* hexagonal TlSc3Zr2N4 [P63/mmc, No. 194]: DFT-r2SCAN magnetic moment 0.00 μB/atom
* alpha-Bi2O3 [P21/c]: r²SCAN+U magnetic moment 0.00 μB/atom
* tetragonal FeTiN2 [P4/mmm, No. 123]: DFT-r2SCAN magnetic moment 0.00 μB/atom
* Cs6GaAl3As2Se6 [P21]: r²SCAN+rVV10 magnetic moment 0.00 μB/atom